According to HSE06, Li<sub>Bi</sub> in rhombohedral dibismuth triselenide (R-3m) (each chemical potential set to the energy per atom of the pure element) (remark: not checked against measurements) has a defect formation enthalpy with the Fermi energy at midgap of -0.75 eV, an energetically most favorable charge state, Fermi level halfway between VBM and CBM of -2 e, a ΔE<sub>f</sub>(q = +2) with the Fermi energy at the VBM of -0.23 eV and a ΔE<sub>f</sub>(q = -2) with the Fermi energy at the VBM of 0.09 eV.
According to r2SCAN with HSE06 band edges, Au on Al's site in zinc-blende AlP (F-43m) (with the pure elements as reservoirs) (remark: not checked against measurements) has a defect formation enthalpy with the Fermi energy at midgap of 3.20 eV and an energetically most favorable charge state, Fermi level halfway between VBM and CBM of -1 e.
At the HSE06 level, Pd<sub>Ba</sub> in rhombohedral barium metatitanate (each chemical potential set to the energy per atom of the pure element) (remark: a hybrid suits this metal reservoir poorly; not checked against measurements) shows a defect formation enthalpy with the Fermi energy at midgap of 7.01 eV, an energetically most favorable charge state, Fermi level halfway between VBM and CBM of 0.00 e, a ΔE<sub>f</sub>(q = +2) with the Fermi energy at the VBM of 4.88 eV, a ΔE<sub>f</sub>(q = +1) with the Fermi energy at the VBM of 5.78 eV, a ΔE<sub>f</sub>(q = 0) with the Fermi energy at the VBM of 7.01 eV and a ΔE<sub>f</sub>(q = -1) with the Fermi energy at the VBM of 9.73 eV.
At the r2SCAN with HSE06 band edges level, Mo<sub>In</sub> in ordered In<sub>0.5</sub>Al<sub>0.5</sub>P (P-4m2) (each chemical potential set to the energy per atom of the pure element) (remark: not checked against measurements) shows a defect formation enthalpy with the Fermi energy at midgap of 2.11 eV and an energetically most favorable charge state, Fermi level halfway between VBM and CBM of 1 e.
At the rev-vdW-DF2 with HSE06 band edges level, Mn<sub>In</sub> in InSb (indium monoantimonide) (each chemical potential set to the energy per atom of the pure element) (remark: an unsure finite-size correction; not checked against measurements) shows a defect formation enthalpy with the Fermi energy at midgap of 1.10 eV and an energetically most favorable charge state, Fermi level halfway between VBM and CBM of -1 e.
According to rev-vdW-DF2 with HSE06 band edges, F<sub>P</sub> in ordered Ga<sub>0.25</sub>Al<sub>0.75</sub>P (P-43m) (ordered alloy, elemental reference states for all atomic chemical potentials) (remark: not checked against measurements) has a defect formation enthalpy with the Fermi energy at midgap of -1.38 eV and an energetically most favorable charge state, Fermi level halfway between VBM and CBM of 0.00 e.